When diffusion of the pair of substitutional Nb and a vacancy on Ni sites along the Σ5 (310)[001] symmetric tilt grain boundary in CsCl-type NiAl is calculated with RPBE (remark: not checked against measurements), the ΔE_seg (reference: same defect in bulk NiAl, negative = segregation favored) is -1.89 eV.